Calculated properties

| Compound | Case | Functional | Remark | Shift of the top interface's electron barrier from the unmodified interface's [eV] |
|---|---|---|---|---|
| orthorhombic (Pca2_1) Hf$_{0.5}$Zr$_{0.5}$O$_2$(001) ferroelectric capacitor with Ti-terminated TiN(111) electrodes at zero bias | ordered-alloy film 8 cation planes thick, rock-salt TiN strained to match it, abrupt single-domain model, polarization from the cubic fluorite reference, top interface with Nb taking the metal sites of the electrode's first plane, P pointing away from the top interface | LDA on r²SCAN+rVV10 geometries | not checked against measurements; the film became distorted at an interface; the reference film became distorted at an interface | 0.04 |